First-principles data

| crystal | space group | method | remark | result |
|---|---|---|---|---|
| CdLu3N | Pm-3m | r²SCAN | - | Poisson's ratio (Hill average) 0.188; longitudinal speed of sound in a polycrystal 4.390 km/s; transverse speed of sound in a polycrystal 2.720 km/s; elastic Debye temperature 327.1 K |
| ZnSc₂Sb | Amm2 | GGA-PBEsol | - | Poisson's ratio (Hill average) 0.270; longitudinal speed of sound in a polycrystal 5.051 km/s; transverse speed of sound in a polycrystal 2.837 km/s; elastic Debye temperature 341.4 K |
| Cs2NaLiMn2Te4 | C222 | GGA-PBEsol | not the ground state | Poisson's ratio (Hill average) 0.256; longitudinal speed of sound in a polycrystal 2.738 km/s; transverse speed of sound in a polycrystal 1.568 km/s; elastic Debye temperature 162.8 K |
| Sc2ZrN2 | R-3m | GGA-PBEsol | - | Poisson's ratio (Hill average) 0.345 |